Computed values

At the DFT-r2SCAN level, monoclinic Ba3Ge2Se2 (P2/c, monoclinic) shows an E_f of -1.52 eV/atom. At the DFT-r2SCAN level, monoclinic scandium thorium nitride (Sc11ThN12) (C2/m, monoclinic) shows an E_f of -2.09 eV/atom. According to r²SCAN+rVV10, orthorhombic magnesium beryllium telluride (Mg2BeTe3) (Cmc2_1, orthorhombic) has an E_f of -0.81 eV/atom. According to DFT-PBEsol, cubic GeSe has an E_f of -0.24 eV/atom. As measured, GeSe (Pnma) has a formation enthalpy of -50.3 kJ/mol (298.15 K, fluorine combustion calorimetry).